{"compound": "Zr3WN6 (zirconium tungsten nitride)", "space_group": "Cmc2_1", "method": "r2SCAN meta-GGA", "bulk modulus [GPa]": 188}